First-principles data

crystal  symmetry  case  functional  remark  result
Ba4PdAu  C2/c, No. 15  -  DFT-PBEsol  -  bulk modulus 14 GPa
LaAu6  C2/c  neutral Au vacancy (site 1 of 3), 28-atom cell, Au-rich  DFT-PBEsol  -  defect formation energy 0.89 eV
AgCuSbS4  Imma, No. 74  neutral copper antisite on the antimony site, vs. pure elements, 28 atoms/cell  DFT-PBEsol  -  defect formation energy 1.21 eV
(11-20)-oriented TiMoC surface  R3m, No. 160  7.5 Å thick film  MS-PBEl  doubtful: the cells may differ in a second way, such as a distortion that only some of them made, so their differences needn't come from the stated change  density of states within about 0.2 eV of the Fermi level 0.735 states/eV per atom